Formula; Symmetry; experiment; Method; Δn; Real part of the refractive index
HgSCNCl; Pnma, no. 62; -; r2SCAN, of the electrons alone; 0.409; 1.949
K2Pd(CN)4; I41/amd; -; HSE06, of the electrons alone, at long wavelengths; 0.213; 1.543
K4Li3Be3(BF4)F12; P-43n; -; r2SCAN, of the electrons alone, at long wavelengths; 0.000; 1.314
SnLa2S4; Cc, no. 9; -; r2SCAN, of the electrons alone, at long wavelengths; 0.156; 2.933
Li3C2N3O; P3m1, no. 156; -; HSE06, of the electrons alone, at long wavelengths; 0.307; 1.561
P2S3 (diphosphorus trisulfide); C2, no. 5; -; r2SCAN, of the electrons alone; 0.660; 2.392
Ti2BiKO6; R3, no. 146; -; HSE06, of the electrons alone, at long wavelengths; 0.245; 2.270
DyTlP2Se6; P21, no. 4; -; r2SCAN, of the electrons alone; 0.047; 2.743
ScAcO3; R3m, no. 160; -; r2SCAN, of the electrons alone, at long wavelengths; 0.041; 2.005
Mg2CaSb2; P-3m1, no. 164; -; r2SCAN, of the electrons alone, at long wavelengths; 0.063; 2.984
2H-GeSi; -; -; HSE06+D3, of the electrons alone, at long wavelengths; 0.129; 3.442
monoclinic scandium oxyfluoride; P21/c, no. 14; -; HSE06, of the electrons alone, at long wavelengths; 0.153; 1.804
Na2B2O5H2; P2/c, no. 13; -; HSE06, of the electrons alone, at long wavelengths; 0.164; 1.504
Li2MoO4; C2/c; -; r2SCAN, of the electrons alone, at long wavelengths; 0.112; 2.001
Re3SnSbAs5; Fmm2; -; r2SCAN, of the electrons alone, at long wavelengths; 0.029; 4.688
ScHgCsSe3; Cmcm, no. 63; -; r2SCAN, of the electrons alone, at long wavelengths; 0.635; 2.522
TlPbCl3 (thallium lead trichloride); Cmcm, no. 63; -; r2SCAN, of the electrons alone, at long wavelengths; 0.100; 2.061
Tl3HgBr5; P4/mmm; -; r2SCAN, of the electrons alone; 0.075; 2.368
ZrNBr; P4/nmm; -; r2SCAN, of the electrons alone, at long wavelengths; 0.554; 2.437
AlF3; P6/mmm; AlF3 (R-3c): refractive index = 1.376; r2SCAN, of the electrons alone, at long wavelengths; 0.007; 1.334
Be2LiKF6; I-42d, no. 122; -; r2SCAN, of the electrons alone, at long wavelengths; 0.005; 1.343
CuK2Sb; Cmcm, no. 63; -; r2SCAN, of the electrons alone, at long wavelengths; 0.491; 2.501
Zr7O9F10; Pbam; -; r2SCAN, of the electrons alone, at long wavelengths; 0.191; 1.870
BaZnO2 (barium zincate); P3121, no. 152; -; r2SCAN, of the electrons alone, at long wavelengths; 0.012; 1.971
Be2GeF6; C2, no. 5; -; r2SCAN, of the electrons alone; 0.048; 1.486
MgIn2Te4 (magnesium indium telluride); I-4, no. 82; -; r2SCAN, of the electrons alone, at long wavelengths; 0.032; 2.747
ThOCl2; P21/m, no. 11; -; r2SCAN, of the electrons alone, at long wavelengths; 0.085; 1.997
TlMgSb; P4/nmm, no. 129; -; r2SCAN, of the electrons alone; 0.450; 4.355
Be3Li2K2F10; P21212, no. 18; -; r2SCAN, of the electrons alone, at long wavelengths; 0.016; 1.293
Ba4OCl6 (barium oxychloride); P63mc, no. 186; -; r2SCAN, of the electrons alone, at long wavelengths; 0.005; 1.732
CdCaBaSb2; Cmc21, no. 36; -; r2SCAN, of the electrons alone, at long wavelengths; 0.094; 3.250
ZnCdTe2; R3m, no. 160; -; r2SCAN, of the electrons alone, at long wavelengths; 0.020; 2.783